Simulation summary

r2SCAN+rVV10 predicts that a double perovskite TaAlCa2O6(010) slab (10.8 Å film) has an ionization energy of 6.17 eV.
SCAN+rVV10 predicts that ordered In0.5Ga0.5Se0.25S0.75 [Fmm2] (remark: doubtful: it includes the strain energy of another functional's geometry) has an energy of mixing from InGaSe2 and InGaS2 in the I4/mcm structure of 3.466 meV/atom.
LDA gives a SnPt2U(11-20) slab [P63/mmc] (10.3 Å film) (remark: doubtful: it includes the strain energy of another functional's geometry) a surface energy of 1.59 J/m2.
r²SCAN gives a neutral Al monovacancy (14-fold site) in Al8Fe4Sc [I4/mmm] (26-atom cell, from the pure elements) a defect formation energy of 2.40 eV.
GGA-PBEsol predicts that an O-for-S substitution in Cu3AsS4 [P-43m] (1 in 16) has a density of states within about 0.4 eV of the Fermi level of 0.405 states/eV per atom.
HSE06 gives WV2SiGe5 [P1] a calculated band gap of 0.00 eV.
PET-OMat-S (machine-learned potential) gives a Zn2Ag2Sr(100) slab [P4/nmm] (8.9 Å film) a surface energy of 0.61 J/m2.
HSE12s predicts that a Ni2MgSi2(100) slab [I4/mmm] (5.7 Å film) (remark: doubtful) has a work function of 4.47 eV.
HSE03 gives Nb4Ta2C3 [Cm] a density of states within about 0.4 eV of the Fermi level of 0.268 states/eV per atom.
PET-OMat-S (machine-learned potential) predicts that a Zn2MgSe2Te(100) slab [Imm2] (8.3 Å film) has a surface energy of 0.25 J/m2.
HSE06 predicts that Se substituting for Sb in Ba2HgSbBi [Cmc21] (1 in 6) (remark: doubtful) has a substitution energy of -1.48 eV.
GGA-PBEsol predicts that the (110) surface of MgSc2Hf [P4/mmm] (6.8 Å film) has a surface energy of 1.34 J/m2.